## Al2LuYO6 in P-3m1, No. 164, +1.6% biaxial strain in the (10-10) plane
HSE06@PBE results
calculated direct gap Eg,dir: 5.483 eV